Calculated properties

With r2SCAN, we obtain for FePd2Pt (Fmmm) (spins alternating (100) planes) (remark: doubtful: it includes the strain energy of another functional's geometry) an energy relative to the ferromagnetic start of 85.10 meV per Fe atom. With LAK, we obtain for TlFeO3 (R-3c) (without spin polarization) (remark: doubtful: it includes the strain energy of another functional's geometry) an energy relative to the ferromagnetic start of 1417 meV per Fe atom. Calculations on barium iron tantalate (P4/mmm) (without spin polarization) with PBE yield an energy relative to the ferromagnetic start of 1127 meV per Fe atom. Calculations on Na4FeO3 (Cc) (no spin) with r2SCAN yield an energy relative to the ferromagnetic start of 2403 meV per Fe atom. With WC, we obtain for sodium ferrite (R-3m) (AFM, alternating (11-20) planes) (remark: doubtful: it includes the strain energy of another functional's geometry) an energy relative to the ferromagnetic start of 32.53 meV per Fe atom. With PBE, we obtain for Fe6GaBi (P-6m2) (without spin polarization) (remark: doubtful: it includes the strain energy of another functional's geometry) an energy relative to the ferromagnetic start of 411.4 meV per Fe atom. Calculations on potassium tetrachloroferrate(III) (P21/c) (without spin polarization) with r2SCAN yield an energy relative to the ferromagnetic start of 2733 meV per Fe atom. With PBEsol, we obtain for Fe6GaAs (P-6m2) (no spin) (remark: doubtful: it includes the strain energy of another functional's geometry) an energy relative to the ferromagnetic start of 227.3 meV per Fe atom. Calculations on bismuth ferrite (R3c) (AFM, alternating (0001) planes) with PBE (remark: doubtful: it includes the strain energy of another functional's geometry) yield an energy relative to the ferromagnetic start of -389.2 meV per Fe atom. With RPBE, we obtain for Fe2PtPd (P4/mmm) (without spin polarization) (remark: doubtful: it includes the strain energy of another functional's geometry) an energy relative to the ferromagnetic start of 1058 meV per Fe atom. Calculations on YHfFe4 (F-43m) (without spin polarization) with r2SCAN (remark: doubtful: it includes the strain energy of another functional's geometry) yield an energy relative to the ferromagnetic start of 628.9 meV per Fe atom. Calculations on Fe6GaSn (P-6m2) (spins alternating (0001) planes) with r2SCAN (remark: doubtful: it includes the strain energy of another functional's geometry) yield an energy relative to the ferromagnetic start of 279.6 meV per Fe atom. Calculations on L12 triiron aluminide (Pm-3m) (AFM, alternating (111) planes) with AM05 (remark: doubtful: it includes the strain energy of another functional's geometry) yield an energy relative to the ferromagnetic start of 154.3 meV per Fe atom. With PBEsol, we obtain for BiPFe2O6 (R3m) (without spin polarization) (remark: doubtful) an energy relative to the ferromagnetic start of 290.4 meV per Fe atom. With MS2, we obtain for hexagonal Fe3Sn (AFM, alternating (0001) planes) (remark: doubtful: it includes the strain energy of another functional's geometry) an energy relative to the ferromagnetic start of 167.8 meV per Fe atom. With PW91, we obtain for sodium iron trifluoride (Cmcm) (without spin polarization) (remark: doubtful: it includes the strain energy of another functional's geometry) an energy relative to the ferromagnetic start of 1741 meV per Fe atom.